Calculated properties

Within PET-OMat-S (machine-learned potential), ZrWMo₂Si₈ in P4/mmm is found to have a volume of 14.3 Å³/atom.